Calculated properties

Formula  Symmetry  Case  Theory  Result
Ru  P63/mmc  C-H pair (interstitial C and interstitial H), 96-site supercell, 3.49 Å apart, sharing 1 host neighbour, C beside 6 Ru, H beside 6 Ru  r²SCAN  relaxation volume difference ΔΩ_rel (pair minus sum of isolated defects) 0.0 Å3; maximum host-atom displacement 0.12 angstrom; QTAIM atomic charge q(C) -0.84 e; closest C-Ru contact 1.99 angstrom; QTAIM atomic charge q(H) -0.20 e; closest H-Ru contact 1.91 angstrom
cubic Cu (copper)  Fm-3m, #225  Zr-S complex formed by replacing two Cu atoms with one Zr and one S, 108-site supercell, pair separation 3.15 Å, lattice-site separation 3.57 Å, 4 common host neighbors  r²SCAN  relaxation volume difference ΔΩ_rel (pair minus sum of isolated defects) 1.6 Å3; maximum host-atom displacement 0.16 angstrom; QTAIM atomic charge q(Zr) 1.50 e; closest Zr-Cu contact 2.63 angstrom; off-center displacement of Zr 0.02 angstrom; QTAIM atomic charge q(S) -0.76 e